DFT results

We ran G0W0 from r2SCAN on triclinic NiV<sub>2</sub>Te<sub>2</sub>O<sub>10</sub> (space group P-1, triclinic) (start: r²SCAN) and found that its G₀W₀(r²SCAN) bandgap is 2.98 eV, its G0W0/r2SCAN lowest spin-allowed direct bandgap is 2.98 eV, its energy separation between spin-up and spin-down conduction band edges from one-shot GW on r2SCAN is 0.00 eV and its valence band edge spin splitting (G0W0 on r2SCAN) is 0.00 eV.